{"compound": "interface of GaAs with In0.25Al0.25Ga0.5As0.3125P0.6875 (substrate: In0.25Al0.25Ga0.5As0.3125P0.6875(001))", "method": "HSE06 + SOC", "conduction band offset ΔEc (positive if lower in the first layer) [eV]": 0.254, "valence band offset ΔEv (positive if lower in the second layer) [eV]": 0.455, "calculated band gap of the first layer [eV]": 1.34, "calculated band gap of the second layer [eV]": 2.05}
{"compound": "P-6m2 ZrTe(11-20) on I4/mmm WSi2(110)", "method": "r2SCAN+rVV10", "work of separation (WoS) [J/m²]": 2.36, "minimum distance across the interface d_min [angstrom]": 2.64, "work function of the film minus that of the substrate [eV]": -0.610}